First-principles data

Q: What does r²SCAN give for the (031) Ca$_2$Pt$_8$Si surface in Amm2, #38?
A: The surface energy σ is 1.59 J/m^2.

Q: What does r²SCAN give for the (132) surface of Sc2Zr2O7 in C2/m?
A: The surface energy σ is 0.99 J/m^2.

Task: estimate the r²SCAN result for the (100) Tm$_6$Cu$_{16}$Al$_7$ surface in Fm-3m, #225.
Answer: surface energy σ 1.61 J/m^2

Q: What does r2SCAN+rVV10 give for the (331) magnesium telluride surface in F-43m, #216 (remark: may be polar)?
A: The surface energy σ is 0.65 J/m^2.